Computed values

orthorhombic MnPd4CuNi3 (space group Fmm2) by HSE -> theoretical band gap 0.00 eV
tetragonal Sc5CuZn4(110) (space group P4/mmm), film 9.3 angstroms in thickness by GGA-PBEsol -> surface energy 1.46 J/m2